Simulation summary

formula  space group  measured  method  formation energy [eV/atom]
Zr3Co3GaSi2  P-62m, no. 189  -  r2SCAN  -0.7
HgMn4Te4  I4/mmm, no. 139  -  HSE06  -0.6
Ag2Ta2Se5  P2_1/c, no. 14  -  r2SCAN+rVV10  -0.6
Sb2TeS2  R3m, no. 160  -  vdW-DF3-opt2  -0.2
FePdSb6  Pn-3  -  r2SCAN+rVV10  -0.1
iridium sesquioxide  Pn-3m, no. 224  -  r2SCAN  -0.5
Ag2IrWO6  P21/m  -  r2SCAN  -1.1
kotulskite (PdTe)  P63/mmc  formation enthalpy -9 kcal/mol (298 K)  r2SCAN  -0.4